compound & case & theory & remark & ΔE‡ (forward) [eV] & backward barrier [eV] & ΔE_rxn [eV] \\
\hline
Si_2O≡Si dangling bond near the Si(001)/HfO2 interface & 0.6 Å into the Si from interface 2, the lower (001) face of Si against HfO2, total charge 0, reaction: Si-H → H in one of that atom's back bonds & HISS & one path at one site in one model; the same calculation in HSE06 missed its lab check & 2.29 & 0.18 & 2.11 \\